With r2SCAN-L, we obtain for Pb substituting for Ga in Cr6GaGe (space group Pm-3) (1 in 4) a mean density of states in a window of roughly ±0.4 eV centred on E$_F$ of 0.783 states/eV per atom. Calculations on Si on the Ge site in Mo$_4$GaGeC$_2$ (space group P-6m2) (site fraction 1/4) with HSEsol yield a mean density of states in a window of roughly ±0.4 eV centred on E$_F$ of 0.433 states/eV per atom.